[r2SCAN+rVV10] PrRhTe (F-43m, #216) (remark: 4f moments left out): net magnetic moment = 0.00 μB/atom
[r2SCAN] AuCa2N (R-3m, #166): net magnetic moment = 0.00 μB/atom
[r2SCAN+rVV10] Cd2GeSe3Te (P1, #1): net magnetic moment = 0.00 μB/atom
[r2SCAN+rVV10] SV (P42/mcm, #132): net magnetic moment = 0.00 μB/atom
[r2SCAN] HfZr5N4 (C2/m): net magnetic moment = 0.00 μB/atom
[r2SCAN+D4] As7P (R3m): net magnetic moment = 0.00 μB/atom
[r2SCAN+rVV10] Cs2Li5Bi2 (P-3m1): net magnetic moment = 0.00 μB/atom
[HSEsol] Mg4Zn2As3N9 (Cmc21): net magnetic moment = 0.00 μB/atom
[r2SCAN] Fe3Ge3Mn2 (P63/mmc, #194) (remark: the magnetic order is undecided): net magnetic moment = 1.67 μB/atom
[r2SCAN+U] NiO4Sr2 (I4/mmm, #139): net magnetic moment = 0.00 μB/atom
[r2SCAN] Sn2Sr3Zn2 (Immm, #71): net magnetic moment = 0.00 μB/atom
[r2SCAN] O5ReTl2 (P3, #143): net magnetic moment = 0.00 μB/atom